First-principles data

At the r2SCAN+rVV10 level, a 3-atom Co cluster on α-cristobalite SiO2(101) with 4.9 single silanols per nm² (remark: this method missed its lab check; reactions weren't searched for, so a lower one may exist) shows an energy difference E(surface bonds broken) − E(lowest intact form) of -1.98 eV. According to r2SCAN+rVV10, a 2-atom Al cluster on TiN(111), with a full layer of F in the places of the next N (remark: an idealized termination; this method missed its lab check; reactions weren't searched for, so a lower one may exist) has an energy difference E(surface bonds broken) − E(lowest intact form) of -2.19 eV. At the r2SCAN+rVV10 level, Nb5 cluster on defective freestanding 1L-MoS2, with 1 of every 16 top-face S atoms missing (remark: this method missed its lab check; reactions weren't searched for, so a lower one may exist) shows an energy difference E(surface bonds broken) − E(lowest intact form) of -2.23 eV.